compound, space group, case, theory, remark, E_f [eV]
Sc5Ir3, No. 193, "neutral scandium monovacancy (3-fold site), 32-atom cell, Sc-rich", HSE06, doubtful: it includes the strain energy of another functional's geometry, 3.38
MgNb2Ir3, P4/mmm, "neutral Ir-on-Mg antisite, 24-atom cell, from the pure elements", PBEsol, -, 1.87
TiTaNi2Si2, No. 38, "neutral silicon monovacancy (14-fold site), 24-atom cell, from the pure elements", HSE06, doubtful: it includes the strain energy of another functional's geometry, 2.06
InGa4AlSb6, No. 6, "neutral aluminum antisite on the antimony site (site 5 of 6), 24-atom cell, from the pure elements", MACE-MPA-0 (machine-learned potential), -, 1.08
Co3AuSb12, R-3, "neutral Sb vacancy (next to 2 Co), 32-atom cell, from the pure elements", r2SCAN+rVV10, doubtful: it includes the strain energy of another functional's geometry, 2.13
ZnGa2SnO6, No. 164, "neutral tin antisite on the zinc site, 40-atom cell, from the pure elements", SevenNet-0 (machine-learned potential), -, -0.34
NiAl12, Im-3, "neutral Ni vacancy, 52-atom cell, Ni-rich", PBEsol, -, 1.96
Mg4Pt2PdAg, No. 166, "neutral palladium monovacancy, 32-atom cell, from the pure elements", r2SCAN+SOC, doubtful: it includes the strain energy of another functional's geometry, 1.16
CoPdSb2, No. 164, "neutral interstitial oxygen atom, 36-atom cell, from the pure elements", BEEF-vdW, doubtful: it includes the strain energy of another functional's geometry, 0.73
SrRhIrGe2, No. 119, "neutral germanium antisite on the rhodium site, 25-atom cell, from the pure elements", rev-vdW-DF2, doubtful: it includes the strain energy of another functional's geometry, 2.39
InGa2Al2N5, No. 44, "neutral indium antisite on the gallium site, 30-atom cell, from the pure elements", optB88-vdW, doubtful: it includes the strain energy of another functional's geometry, 1.71
MgRh2Al, No. 123, "neutral magnesium antisite on the aluminum site, 32-atom cell, from the pure elements", HSE06, doubtful: it includes the strain energy of another functional's geometry, 1.72
BaCaZnIn, No. 216, "neutral interstitial hydrogen atom, 32-atom cell, from the pure elements", optB88-vdW, doubtful: it includes the strain energy of another functional's geometry, -0.15
Rb2PtBr2I4, No. 139, "neutral rubidium interstitial, 36-atom cell, from the pure elements", r2SCAN, doubtful, -0.90
LiCa2TcH6, Fm-3m, "neutral O interstitial, 40-atom cell, from the pure elements", SevenNet-l3i5+D3(BJ) (machine-learned potential), -, -3.37
KHO, No. 14, "neutral interstitial copper atom, 24-atom cell, from the pure elements", mBEEF, doubtful: it includes the strain energy of another functional's geometry, 3.77
Pd7AgSe2, No. 139, "neutral selenium monovacancy, 30-atom cell, from the pure elements", r2SCAN, -, 1.57
cubic hafnium(IV) nitride, -, "neutral nitrogen interstitial, 28-atom cell, N-rich", LDA, doubtful: it includes the strain energy of another functional's geometry, 3.24
Ta2NbMoB4, No. 38, "neutral boron monovacancy (site 3 of 3), 24-atom cell, from the pure elements", r2SCAN+SOC, doubtful: it includes the strain energy of another functional's geometry, 2.18
Ta2CrRu, No. 225, "neutral ruthenium monovacancy, 32-atom cell, from the pure elements", HSE06, doubtful: it includes the strain energy of another functional's geometry, 3.98
BaCa2Au2, No. 36, "neutral calcium antisite on the barium site, 30-atom cell, from the pure elements", MACE-MPA-0 (machine-learned potential), -, 0.12
RuIr, No. 8, "neutral iridium monovacancy (site 4 of 5), 30-atom cell, Ir-rich", PET-MAD-S 1.6 (machine-learned potential), -, 2.28
PbTe2, No. 205, "neutral lead monovacancy, 24-atom cell, Pb-rich", r2SCAN, -, 1.84
LiScTi2O6, Pmc21, "neutral Li vacancy, 40-atom cell, from the pure elements", vdW-DF-cx, doubtful: it includes the strain energy of another functional's geometry, 5.12
CaPd3Bi, No. 74, "neutral palladium antisite on the bismuth site, 30-atom cell, from the pure elements", HSE06, doubtful: it includes the strain energy of another functional's geometry, 0.84
Rh2ZnB, No. 11, "neutral rhodium antisite on the zinc site, 32-atom cell, from the pure elements", r2SCAN, -, 1.44
Y2AuZn7, No. 115, "neutral zinc monovacancy (site 4 of 5), 30-atom cell, from the pure elements", PBEsol, -, 1.15
BaMg2As2O8, No. 148, "neutral oxygen monovacancy (4-fold site), 52-atom cell, from the pure elements", HSE06, doubtful: it includes the strain energy of another functional's geometry, 2.29
CaYSeS, No. 160, "neutral yttrium interstitial, 28-atom cell, from the pure elements", PBEsol, -, 5.09
VRuCoGa, No. 99, "neutral ruthenium monovacancy, 32-atom cell, from the pure elements", PET-OMat-S (machine-learned potential), -, 1.74
Mg5ZnIn2, No. 12, "neutral zinc antisite on the magnesium site (next to 8 Mg and 4 Zn), 32-atom cell, from the pure elements", LDA, doubtful: it includes the strain energy of another functional's geometry, 0.04
MgPd2Ga, No. 123, "neutral gallium antisite on the magnesium site, 32-atom cell, from the pure elements", r2SCAN, -, 0.41